crystal  space group  theory  result
C11H8ClN5O7  P-1  r2SCAN+rVV10  cell volume per atom 10.1 Å3/atom
PtRhNi2  I-4m2  r2SCAN  average QTAIM charge of Ni 0.29 e; average QTAIM charge of Rh -0.05 e; average QTAIM charge of Pt -0.53 e
Y3CuSi3  C2/m  r2SCAN  density of electronic states at ε_F 0.30 per eV per atom
HgAgBrF2  P21/m  r2SCAN+SOC  spin splitting of the valence band 0.00 meV; spin-splitting coefficient α_VB 0.00 eV Å; spin splitting of the conduction band 0.00 meV; spin-splitting parameter α of the conduction band 0.00 eV Å
TcO2F3  P-1  r2SCAN+rVV10  average atomic basin volume of technetium from Bader analysis 8.7 Å^3; average atomic basin volume of oxygen from Bader analysis 16.0 Å^3; average atomic basin volume of fluorine from Bader analysis 14.0 Å^3
Sn3Zr2Sc4C3  C2/c  r2SCAN  d_NN(Zr–C) 2.26 Å; d_NN(Sc–C) 2.31 Å; d_NN(Sc–Sn) 3.13 Å
V2Nb2TiB6  Cmmm  r2SCAN  single-crystal elastic constant C11 605 GPa; single-crystal elastic constant C12 109 GPa; single-crystal elastic constant C13 135 GPa; single-crystal elastic constant C22 584 GPa; single-crystal elastic constant C23 139 GPa; single-crystal elastic constant C33 498 GPa
Ca3NiCu2  Pnma  r2SCAN  average atomic basin volume of calcium from Bader analysis 16.3 Å^3; average atomic basin volume of nickel from Bader analysis 24.0 Å^3; average atomic basin volume of copper from Bader analysis 33.3 Å^3